Simulation summary

O3 adsorbate on the clean (0001) surface of cobalt, undissociated, 1.19 molecules/nm²
functional: rev-vdW-DF2
remark: at best metastable, as a reacted form is lower in r2SCAN+rVV10
shortest bond from adsorbate O to surface Co: 1.84 Å